Calculated properties

When CaLaRu6B4 [Pmmm] is calculated with r2SCAN, the minimum ruthenium–boron bond distance d_min is 2.19 angstrom, the closest Ca–Ca contact distance is 2.99 angstrom and the closest La–La contact distance is 2.99 angstrom.

We ran r2SCAN on InNi2Y4Si4 [C2/m] and found that its minimum nickel–silicon bond distance d_min is 2.31 angstrom, its minimum indium–silicon bond distance d_min is 2.86 angstrom and its minimum yttrium–silicon bond distance d_min is 2.90 angstrom.

When Pb2CrTaO6 [Fm-3m] is calculated with r²SCAN+U, the minimum tantalum–oxygen bond distance d_min is 1.98 angstrom, the minimum chromium–oxygen bond distance d_min is 1.99 angstrom and the minimum lead–oxygen bond distance d_min is 2.81 angstrom.

We ran r²SCAN+rVV10 on Bi2Ca4Te [I-42d] and found that its minimum calcium–bismuth bond distance d_min is 3.17 angstrom and its minimum calcium–tellurium bond distance d_min is 3.22 angstrom.

When ZnMg30CuO32 [P4/mmm] is calculated with r²SCAN+U, the minimum copper–oxygen bond distance d_min is 2.01 angstrom, the minimum magnesium–oxygen bond distance d_min is 2.05 angstrom and the minimum zinc–oxygen bond distance d_min is 2.11 angstrom.

When Zn8MgSr3 [R3m] is calculated with r2SCAN, the closest Zn–Zn contact distance is 2.74 angstrom, the minimum magnesium–zinc bond distance d_min is 3.14 angstrom and the minimum strontium–zinc bond distance d_min is 3.21 angstrom.

When Cu2BiTe3 [Cc] is calculated with r²SCAN+rVV10, the minimum copper–tellurium bond distance d_min is 2.53 angstrom and the minimum bismuth–tellurium bond distance d_min is 2.93 angstrom.

When PtIrFeNb [I-4m2] is calculated with r2SCAN, the minimum iron–iridium bond distance d_min is 2.74 angstrom, the minimum niobium–iridium bond distance d_min is 2.74 angstrom and the minimum niobium–platinum bond distance d_min is 2.74 angstrom.

We ran r2SCAN on Co5MnSc2B2 [P4/mbm] and found that its minimum cobalt–boron bond distance d_min is 2.06 angstrom, its minimum manganese–cobalt bond distance d_min is 2.51 angstrom and its minimum scandium–boron bond distance d_min is 2.51 angstrom.

We ran r2SCAN on Al2ZnPd4La [R-3m] and found that its minimum palladium–zinc bond distance d_min is 2.52 angstrom, its minimum palladium–aluminum bond distance d_min is 2.57 angstrom and its minimum lanthanum–palladium bond distance d_min is 3.13 angstrom.

When Co3AgCs2F12 [C2/m] is calculated with r²SCAN+U, the minimum cobalt–fluorine bond distance d_min is 1.83 angstrom, the minimum silver–fluorine bond distance d_min is 2.32 angstrom and the minimum cesium–fluorine bond distance d_min is 3.04 angstrom.

When C20H16Cl6N4O4 [P-1] is calculated with r²SCAN+rVV10, the minimum hydrogen–nitrogen bond distance d_min is 1.07 angstrom, the minimum carbon–hydrogen bond distance d_min is 1.08 angstrom, the minimum carbon–oxygen bond distance d_min is 1.24 angstrom, the minimum carbon–nitrogen bond distance d_min is 1.29 angstrom, the closest C–C contact distance is 1.37 angstrom and the minimum carbon–chlorine bond distance d_min is 1.73 angstrom.

We ran r2SCAN on Ti4Cu3O12 [Im-3] and found that its minimum copper–oxygen bond distance d_min is 1.87 angstrom and its minimum titanium–oxygen bond distance d_min is 1.97 angstrom.

We ran r2SCAN on In5Zn3Ba2 [Ibam] and found that its minimum zinc–indium bond distance d_min is 2.72 angstrom and its minimum barium–indium bond distance d_min is 3.54 angstrom.

We ran r2SCAN on Mo5W2Nb [I4/mmm] and found that its closest Mo–Mo contact distance is 2.75 angstrom, its minimum niobium–molybdenum bond distance d_min is 2.75 angstrom and its minimum tungsten–molybdenum bond distance d_min is 2.75 angstrom.

We ran r²SCAN+rVV10 on C18H26N4O12Zn [P-1] and found that its minimum hydrogen–oxygen bond distance d_min is 0.98 angstrom, its minimum nitrogen–hydrogen bond distance d_min is 1.04 angstrom, its minimum hydrogen–carbon bond distance d_min is 1.08 angstrom, its minimum carbon–oxygen bond distance d_min is 1.24 angstrom, its minimum nitrogen–carbon bond distance d_min is 1.33 angstrom and its closest C–C contact distance is 1.38 angstrom.